Np2O6Pu (space group Immm); r2SCAN shifted to the HSE06 gap; refractive index at 589 nm for light polarized along a 2.52; real part of the refractive index for E ∥ b at 589 nm 2.74; refractive index along the c axis at 589 nm 2.80
Au10Mg (space group C2/m); r²SCAN; D(E_F) 0.26 per eV per atom
Pb2S3Sr (space group Immm); r2SCAN+rVV10; distance between the nearest lead and sulfur atoms 2.98 angstrom; distance between the nearest strontium and sulfur atoms 2.98 angstrom
Ag2F6SrZn (space group P21/c); r²SCAN; m_h* (∥ b) 5.3 mₑ; hole effective mass m_h* at 9° from [100] 9.4 mₑ
Cr8Ru (space group I4/mmm); r²SCAN; formation energy from the elements 0.05 eV per atom
InSc2Sn2 (space group P4/mbm); r²SCAN; bulk resistivity times mean free path along the axis where the product is largest 23.4 ×10⁻¹⁶ Ω m²
Au3Ba8Si43 (space group R32); r²SCAN; d_NN(Si–Si) 2.32 angstrom; distance between the nearest gold and silicon atoms 2.45 angstrom; distance between the nearest barium and silicon atoms 3.30 angstrom
AgBaS4V (space group P21/m); r2SCAN+rVV10; ρ 4.26 g/cm^3